Calculated properties

Compound	Space group	Case	Theory	Result
AuSnSb₂	Cmmm	pressurized to 1 GPa	GGA-PBEsol	maximum first-shell bond length around gold 2.930 Å; volumetric strain -1.352 %
Zr3CuAu2Ga3Sn3	P-1	-3% biaxial strain in the (010) plane	r²SCAN	maximum first-shell bond length around gold 3.140 Å; εzz (z normal to the (010) plane) 3.805 %
Pd4AuSn	C2/m	-0.75% uniaxial strain along [001]	r²SCAN	maximum first-shell bond length around gold 2.884 Å; mean transverse normal strain 0.275 %
CsKAuP	P2₁/m	pressurized to 1 GPa	r²SCAN	maximum first-shell bond length around gold 2.401 Å; volumetric strain -4.187 %
silver tetrachloroaurate	C2/c	under biaxial strain of -2% in the (001) plane	r2SCAN+D3(BJ)	maximum first-shell bond length around gold 2.309 Å; εzz (z normal to the (001) plane) 2.402 %
Au₄H₄SeS₃	Cm	under biaxial strain of -0.8% in the (100) plane	r2SCAN+D3(BJ)	maximum first-shell bond length around gold 2.418 Å